formula & space group & case & method & Abbe number (νd) \\
\hline
rutile TiO2 & P42/mnm & gap: HSE06, wavelength: 589, thickness: 500 & an independent-particle absorption spectrum (r2SCAN+rVV10, shifted to HSE06's gap) & 16.1 \\
Ta3Pb2CsO10 & Amm2, no. 38 & gap: HSE06, wavelength: 589, thickness: 500 & an independent-particle absorption spectrum (r2SCAN, shifted to HSE06's gap) & 29.2 \\